Computed values

| crystal | space group | functional | net magnetic moment μ [μB/atom] |
|---|---|---|---|
| tetragonal BaCoSi | #129 | PBEsol | 0.04 |